DFT results

PBE0-D3(BJ) gives the gas-phase reaction W(CO)5(SMe2) → W(CO)5 + Me2S a W-S distance to the leaving ligand in the reactant of 2.540 Å, a total Wiberg-Mayer bond order to the leaving ligand of 0.38, a relaxed force constant of the bond that breaks of 112 N/m, a Bader charge on the leaving ligand in the reactant of 0.10 e and an electronic dissociation energy to unrelaxed fragments of 171 kJ/mol.

PBE0-D3(BJ) predicts that the gas-phase reaction WF6(SMe2) → WF6 + Me2S has a W-S distance to the leaving ligand in the reactant of 2.719 Å, a total Wiberg-Mayer bond order to the leaving ligand of 0.45, a relaxed force constant of the bond that breaks of 64 N/m, a Bader charge on the leaving ligand in the reactant of 0.28 e and an electronic dissociation energy to unrelaxed fragments of 124 kJ/mol.